| crystal | case | functional | remark | lg(k_des/s⁻¹) at T = 200 °C | lg(k_des/s⁻¹) at T = 300 °C | lg(k_des/s⁻¹) at T = 400 °C |
|---|---|---|---|---|---|---|
| CH3CHO_ads on rhodium (111) | - | detailed balance with unit sticking on optB88-vdW//rev-vdW-DF2 | the same calculation in rev-vdW-DF2 missed its lab check on binding energies; some starts fell apart, so it may be short-lived | 7.8 | 9.5 | 10.7 |
| MoO2I2 on the Si-terminated (110) surface of Mo5Si3 | - | detailed balance with unit sticking on rev-vdW-DF2 | this method missed its lab check on binding energies | -17.3 | -11.0 | -6.7 |
| CH3NCH2 adsorbed on Co/Si-terminated CoSi(100) | - | detailed balance with unit sticking on rev-vdW-DF2 | this method missed its lab check on binding energies | -1.0 | 2.3 | 4.5 |
| AlH2(Me-amd)* on Ir(111) | Me-amd: N,N'-dimethylacetamidinate | detailed balance with unit sticking on RPBE//rev-vdW-DF2 | the same calculation in rev-vdW-DF2 missed its lab check on binding energies; a bond is so stretched that an adsorbate may be little more than its pieces | -14.8 | -9.2 | -5.3 |
| atomic chlorine adsorbed on the Si-terminated (210) surface of HfSi (b < c < a setting) | - | detailed balance with unit sticking on optB88-vdW//rev-vdW-DF2 | the same calculation in rev-vdW-DF2 missed its lab check on binding energies | -28.9 | -21.4 | -16.2 |
| MoOBr3 adsorbed on Si-terminated tetragonal MoSi2(112) | - | detailed balance with unit sticking on rev-vdW-DF2 | this method missed its lab check on binding energies; some starts fell apart, so it may be short-lived | -19.3 | -12.6 | -7.9 |
| Al(acac)(CH3)2* on Al/Sc-terminated Al3Sc(111) | acac: acetylacetonate | detailed balance with unit sticking on rev-vdW-DF2 | this method missed its lab check on binding energies | 4.1 | 6.9 | 8.8 |
| cyclo[CH2CH2CH2CH2CHCH] adsorbed on Al-terminated γ-TiAl(110) | - | detailed balance with unit sticking on optB88-vdW//rev-vdW-DF2 | the same calculation in rev-vdW-DF2 missed its lab check on binding energies | 9.7 | 10.7 | 11.4 |